DFT results

Compound	Space group	Case	Functional	Result
triclinic Sr3Ga3N5 (010)	P-1	terminated by N over Sr	r2SCAN meta-GGA	outer atoms move out from slab middle (N) -0.48 Å
orthorhombic SrTm2O4 (001)	Pnma	terminated by O over O and Sr	r2SCAN meta-GGA	outer atoms move out from slab middle (O) -0.20 Å